DFT results

orthorhombic Ba2GeO4 [Pnma] by r²SCAN0 → theoretical electronic band gap 7.2 eV
Hf2RuAl3 [P63/mmc], gap: HSE06 by PBEsol, with independent particles → layer thickness d (OD = 3, λ = 193 nm) 42 nm, thin-film refractive index (n) at λ = 193 nm 2.05, extinction coefficient κ of the film at a wavelength of 193 nm 2.50
MnP-type PdSi by r2SCAN meta-GGA → ω_log (r2SCAN) 16.9 meV, r2SCAN London penetration depth λ_L in the clean limit 42 nm, coherence length ξ of the defect-free superconductor calculated with the r2SCAN functional 6072 nm, λ_ep⟨(ħω)²⟩ with the r²SCAN functional 178 meV²
ScTi4Se8 [C2] by a learned potential, quasi-harmonic to first order, on a structure that the potential relaxed and DFT didn't → average linear thermal expansion coefficient at 300 K (machine-learning potential) 13.1 ×10⁻⁶ K⁻¹, MLIP-predicted mean CLTE, 300 K to 1000 K 13.7 ×10⁻⁶ K⁻¹, Grüneisen γ (300 K, ML potential) 1.246, (∂P/∂T)_V at 300 K from a machine-learned interatomic potential 2.29 MPa/K, a-axis CTE at 300 K (MLIP) 13.5 ×10⁻⁶ K⁻¹, linear thermal expansion coefficient along the b axis at 300 K from a machine-learned potential 13.5 ×10⁻⁶ K⁻¹